Simulation summary

Crystal; Symmetry; Case; Functional; Remark; Result; experiment
tetragonal CuFeO6Sr2; P4/mmm; -; r2SCAN; -; bulk modulus B 158 GPa; -
SrEu7Er8Te16; R-3m; -; r2SCAN+rVV10; "4f moments left out; the magnetic order is undecided"; magnetic moment per atom 0.22 μ_B/atom; -
(104)-oriented tetragonal Al4Co3Cu surface; P4/mmm; -; r2SCAN; -; γ_surf 1.98 J m-2; -
monoclinic Ga6O14Sr5; P21/c; -; r2SCAN+rVV10; -; E_f -2.61 eV/atom; -
triclinic C16Nb8Ti7Y; P-1; -; r2SCAN; -; magnetic moment per atom 0.00 μ_B/atom; -
beta-InSe; -; -; r2SCAN+rVV10; -; E_f -0.65 eV/atom; InSe (phase not stated): formation enthalpy = -120 kJ/mol, or -0.622 eV/atom
tetragonal O3SnZr; I4/m; -; r2SCAN; -; average volume per atom 16.8 Å³/atom; -
triclinic Ag16B8BiGa7S32; P1; non-spin-polarized; r2SCANh; -; E_f -0.47 eV/atom; -
tetragonal B2Ta2Ti; P4/mbm; -; r2SCAN; -; "D_calc 11.79 g/cc; energy relative to competing phases 2 meV/atom; E_coh 7.33 eV/atom; density of states at the Fermi level 0.58 per eV per atom"; -
(110)-oriented L21 Co2GeMn surface; -; -; RPBE; -; oxygen adsorption energy calculated with the RPBE functional -0.388 eV; -
monoclinic MgN6Ti5; C2/m; -; PBEsol; -; "shear elastic modulus 199 GPa; Young's modulus 482 GPa"; -
tetragonal KPRu; P4/nmm; -; r2SCAN+rVV10; -; "elongation ratio of the Wulff shape 1; particle flatness (Wulff model) 7.9; Wulff area ratio A_{hkl}/A_total for the dominant form 77 %; weighted surface energy of the Wulff shape 0.30 J m-2; formation energy E_f of 5 nm NPs -0.518 eV/atom; Wadell sphericity of the Wulff polyhedron 0.51"; -